When rhombohedral SrSn2As2 (space group No. 166) is calculated with r2SCAN+SOC (remark: doubtful: it includes the strain energy of another functional's geometry), the ΔHf is -0.64 eV/atom. When a (110) slab of tetragonal MoCu (space group No. 123) (film 9.0 angstroms in thickness) is calculated with PET-OMAD-S (machine-learned potential), the surface energy is 2.51 J/m2.